| formula | system | method | remark | ground-state Bader charge of W [e] | final-state partial charge on W from Bader analysis, including the charge of the core hole [e] | highest minus lowest initial-state W 4f7/2 core-level shift (CLS) among like atoms [eV] |
|---|---|---|---|---|---|---|
| clean W(110) surface | surface W atom (bonded to 10 W, and to F of the adsorbate; 0.1 Å above the adsorbate-free surface's top heavy atom; one of 4 alike) beside reacted SiF4 (split into F3Si (on W) and F (on W)), surface concentration Γ = 0.88 nm⁻² | r2SCAN on r2SCAN+rVV10 geometries | other products may be lower | 0.19 | -0.39 | 0.12 |